First-principles data

Q: What does r2SCAN give for NiPt2O6 in #58 (no spin)?
A: The formation energy is -0.69 eV per atom.

Q: What does r2SCAN give for CoPd2 in P-3m1?
A: The volume is 13.8 Å³ per atom.

Task: estimate the r2SCAN result for NaAu5 in #191.
Answer: formation energy -0.21 eV per atom

Task: estimate the r2SCAN result for the (111) surface of PbGe51 in P1 (remark: may be polar).
Answer: surface energy 1.02 J/m²